- Ga2SSe2 (space group Cc, #9): DFT (PBEsol) (remark: without LO-TO splitting) top optical phonon 378 cm⁻¹
- ZrTaNb6 (space group Amm2): r2SCAN+SOC density of states within about 0.2 eV of the Fermi level 1.434 states/eV per atom
- Au3FeTi4 (space group P4/mmm, #123), (110) plane strained biaxially by +1.5%: DFT (r2SCAN) strain normal to the (110) plane -1.898 %
- Cu4W3NbTi4 (space group Pmm2, #25): HSE12s computed band gap 0.0 eV
- VNaCs2I6 (space group P-3m1, #164), [1-100], [0001] shear strain component = +4.5%: r2SCAN+SOC (remark: doubtful: the run may have ended in a false, metastable or unconverged electronic or spin state) density of states within about 0.2 eV of the Fermi level 0.558 states/eV per atom
- Ga4Au3NiCa2 (space group P-4m2, #115): OFR2 density of states within about 0.2 eV of the Fermi level 0.450 states/eV per atom
- Ga4SbAs3 (space group Cmc21, #36): r2SCAN50 computed band gap 3.1 eV [experiment: GaAs0.75Sb0.25 (alloy, F-43m): band gap 1.08 eV (film, 300 K, photoemission)]
- GeO2 (space group C2/m, #12): vdW-DF2 computed band gap 3.4 eV [experiment: GeO2 (amorphous): optical gap 5.63 eV]
- TiGe2 (space group I4/mmm, #139): PBEsol+DMFT largest lasting moment of a d shell in the paramagnet 0.211 μB, largest instantaneous moment of a d shell 1.648 μB, mass enhancement of the quasiparticles 1.156
- InPO4 (space group P6222, #180): WC mean electron mass 0.50 electron masses
- BiScCa2O6 (space group R-3, #148): DFT-LDA computed smallest direct gap 2.671 eV
- Sn2MgSrSe4 (space group Imma, #74), ordered Imma structure with 62% unlike-atom pairs: PET-OMAD-S (machine-learned potential) volume 26 Å³ per atom
- orthorhombic TiNiSi (space group Pnma), -1% uniaxial strain along [100]: DFT (PBEsol) density of states within about 0.4 eV of the Fermi level 0.536 states/eV per atom, energy relative to the unstrained cell 1.048 meV/atom, uniaxial stress, positive in tension -2.414 GPa
- Al5NiCoTa (space group Pmm2, #25): AM05 density of states within about 0.2 eV of the Fermi level 0.467 states/eV per atom
- C7H5Br2NO2 (space group P-1): r2SCAN+D3(BJ) (remark: doubtful) mean electron mass 5.60 electron masses
- C14H10Bi4 (space group P-1, #2): r2SCAN+D4 (remark: doubtful: it includes the strain energy of another functional's geometry) energy of formation 0.2 eV per atom
- NbZnLaSrO6 (space group P1, #1), lattice fixed to that of BaLaZnNbO6: hybrid DFT (HSE06) computed band gap 5.0 eV
- Al3Cu3Ru (space group R3m, #160), [11-20] axis strained uniaxially by +1%: DFT (PBEsol) volume 13 Å³ per atom
- Zn2Cd3S3Te2 (space group R3m): DFT (r2SCAN) elastic constant C33 99.33 GPa, elastic constant C44 16.25 GPa, Poisson's ratio (Hill average) 0.340, longitudinal speed of sound in a polycrystal 3.954 km/s, transverse speed of sound in a polycrystal 1.947 km/s, elastic Debye temperature 217.9 K
- In4AgCuNi6 (space group I4/mmm, #139): DFT (r2SCAN) energy of formation 0.0 eV per atom
- CoHf2Si2 (space group C2/m, #12): DFT (r2SCAN) volume 15 Å³ per atom
- Cd5ZnS2Te4 (space group Cm), +1.5% biaxial strain in the (001) plane: Stillinger-Weber (force field) volume 30 Å³ per atom
- HgYCsSe3 (space group Cmcm, #63), [010] axis strained uniaxially by +0.75%: GW (G0W0 from HSE06) computed smallest direct gap 2.780 eV [experiment: unstrained HgYCsSe3 (orthorhombic, Cmcm): optical gap 2.54 eV (single crystal, (001) face)]
- tetragonal perovskite ZrSrO3, external pressure of 3 GPa: MN15-L computed band gap 4.5 eV